First-principles data

Q: What does MACE-MPA-0 (machine-learned potential) give for Sr2HfSiO6 (Fm-3m)?
A: The compression modulus is 187 GPa.

Q: What does WC give for rock-salt TaC (Fm-3m)?
A: The compression modulus is 348 GPa.
As measured, it has a bulk modulus of 330 GPa.

Task: estimate the PET-OMat-S (machine-learned potential) result for HfTiN2 (P-3m1).
Answer: compression modulus 232 GPa

Task: estimate the SevenNet-l3i5 (machine-learned potential) result for B2AlSb3 (Imm2).
Answer: compression modulus 64 GPa